Calculated properties

[r²SCAN] F added to a Si dangling bond backed by two C and one N, near the interface between nitrided SiO2 and the (11-20) face of 4H-SiC, 0.7 Å into the 4H-SiC from interface 1 (remark: one site in one model; the site was built around H, so may be tight; a lower structure may be missing; not checked against measurements): energy change on passivation with the atomic chemical potential set by F2 molecules and the Fermi level at the center of the 4H-SiC bandgap (negative if energy is released) = -5.89 eV, passivation energy E_pass (HF in, 1/2 H2 out, negative = exothermic) at midgap Fermi level of 4H-SiC = -3.07 eV
[HSE] O vacancy near the HfO2-on-Si(001) interface after F addition to the defect, depth 2.7 Å into a-HfO2 above interface 1, the upper Si(001) face (remark: one site in one model; a nearby site is lower; a lower state of another sort isn't counted; a lower structure may be missing; not checked against measurements): defect passivation energy with chemical potentials set by F2 molecules (Fermi energy at Si midgap, negative if exothermic) = -4.90 eV, reaction energy for passivation by HF with release of 1/2 H2 (EF at Si mid-gap, negative = exothermic) = -1.99 eV
[HSE] Sn substituting for Ga, with F added, near the a-HfO2/a-InGaZnO4 interface, a-InGaZnO4 side of interface 1, d = 1.1 Å (remark: one site in one model; a lower state of another sort isn't counted; the passivant doesn't stay bonded at the defect; includes a wider rearrangement of the stack; not checked against measurements): passivation reaction energy at the midgap Fermi level of amorphous InGaZnO4, chemical potential set by F2 molecules (negative if exothermic) = -2.23 eV, passivation reaction energy with HF as source and 1/2 H2 as by-product, EF at mid-gap of amorphous InGaZnO4 (negative if exothermic) = 0.68 eV
[HISS] dangling bond on a Ga atom bonded to three N, with F added, near the interface of Si3N4 on the polar orientations of GaN, 0.6 Å deep in GaN, interface 1, Ga-face (0001) GaN/Si3N4 (remark: one site in one model; the site was built around H, so may be tight; a lower structure may be missing; not checked against measurements): energy of reaction for passivation, with the atomic chemical potential fixed by F2 molecules and EF at the centre of the GaN band gap (negative if energy is released) = -4.20 eV, energy of passivation by HF with release of 1/2 H2 (exothermic if negative), Fermi level at mid-gap of GaN = -1.16 eV
[HSE] V_O–F pair near the SiO2/GaN heterointerface on the polar faces, amorphous SiO2 on GaN(000-1) (N face), interface no. 2, 1.4 Å from the interface into the SiO2 (remark: one site in one model; includes a wider rearrangement of the stack; not checked against measurements): energy of reaction for passivation, with the atomic chemical potential fixed by F2 molecules and EF at the centre of the GaN band gap (negative if energy is released) = -3.45 eV, energy of passivation by HF with release of 1/2 H2 (exothermic if negative), Fermi level at mid-gap of GaN = -0.54 eV
[HSE] O vacancy with 2 F atoms added near the interface between amorphous SiO2 and β-Ga2O3(-201), depth 1.0 Å in β-Ga2O3 (from interface 1) (remark: one site in one model; not checked against measurements): passivation reaction energy (negative if exothermic) exchanging atoms with F2 molecules (Fermi level at mid-gap of β-Ga2O3) = -7.12 eV, passivation reaction energy (negative if exothermic) from 2 HF, releasing H2 (Fermi level at mid-gap of β-Ga2O3) = -1.31 eV
[HSE] O vacancy with added F near the amorphous HfO2/amorphous SiO2 interface, a-SiO2 side of interface 1, d = 0.8 Å (remark: one site in one model; not checked against measurements): passivation reaction energy at the midgap Fermi level of amorphous HfO2, chemical potential set by F2 molecules (negative if exothermic) = -4.13 eV, passivation reaction energy with HF as source and 1/2 H2 as by-product, EF at mid-gap of amorphous HfO2 (negative if exothermic) = -1.23 eV
[HSE06+D3(BJ)] an S vacancy with added 2 F near the interface of amorphous Al2O3 on monolayer MoS2, 1.5 Å into the monolayer MoS2 from interface 1 (remark: one site in one model; includes a wider rearrangement of the stack; its depth differs with its charge; not checked against measurements): reaction energy for passivation exchanging atoms with gas-phase F2, Fermi level at mid-gap of monolayer MoS2, exothermic negative = -6.31 eV, passivation reaction energy (negative if exothermic) from 2 HF, releasing H2 (Fermi level at mid-gap of monolayer MoS2) = -0.50 eV
[HSE] O dangling bond (backed by one Si) with added F near the interface of SiO2 on Si(001) (model 2), a-SiO2 side of interface 2, d = 3.8 Å (remark: one site in one model; its depth differs with its charge; the site was built around H, so may be tight; a lower structure may be missing; the passivant doesn't stay bonded at the defect; the defect moves or rebonds away from this site; not checked against measurements): defect passivation energy with chemical potentials set by F2 molecules (Fermi energy at Si midgap, negative if exothermic) = -1.91 eV, reaction energy for passivation by HF with release of 1/2 H2 (EF at Si mid-gap, negative = exothermic) = 0.99 eV
[HISS] N vacancy plus F close to the interface between Al2SiO5 and the (0001) face of GaN, 1.5 Å deep in GaN, interface 1, Ga-face (0001) GaN/Al2SiO5 (remark: one site in one model; the defect moves or rebonds away from this site; includes a wider rearrangement of the stack; not checked against measurements): energy of reaction for passivation, with the atomic chemical potential fixed by F2 molecules and EF at the centre of the GaN band gap (negative if energy is released) = -2.58 eV, energy of passivation by HF with release of 1/2 H2 (exothermic if negative), Fermi level at mid-gap of GaN = 0.46 eV
[r²SCAN] Si DB (back bonds: 2 Si, 1 O) + F near the HfSiO4/Si(001) interface, 0.6 Å into the silicon from its lower (001) interface with HfSiO4 (interface 2) (remark: one site in one model; the site was built around H, so may be tight; a lower structure may be missing; not checked against measurements): defect passivation energy with chemical potentials set by F2 molecules (Fermi energy at Si midgap, negative if exothermic) = -5.24 eV, reaction energy for passivation by HF with release of 1/2 H2 (EF at Si mid-gap, negative = exothermic) = -2.43 eV
[HISS] Ga dangling bond (backed by two As and one O) with added F near the interface of Al2O3 on Ga-terminated GaAs(001), 0.7 Å inside GaAs from interface 1, the cation-terminated top GaAs (001) surface capped by Al2O3 (remark: one site in one model; the site was built around H, so may be tight; a lower structure may be missing; the passivant also bonds to other atoms; not checked against measurements): energy of reaction for passivation, with the atomic chemical potential fixed by F2 molecules and EF at the centre of the GaAs band gap (negative if energy is released) = -4.69 eV, energy of passivation by HF with release of 1/2 H2 (exothermic if negative), Fermi level at mid-gap of GaAs = -1.65 eV
[r²SCAN] N substituting for O, with F added, near the a-Al2O3/a-InGaZnO4 interface, a-InGaZnO4 side of interface 1, d = 0.2 Å (remark: one site in one model; includes a wider rearrangement of the stack; its depth differs with its charge; not checked against measurements): passivation reaction energy at the midgap Fermi level of amorphous InGaZnO4, chemical potential set by F2 molecules (negative if exothermic) = -3.52 eV, passivation reaction energy with HF as source and 1/2 H2 as by-product, EF at mid-gap of amorphous InGaZnO4 (negative if exothermic) = -0.70 eV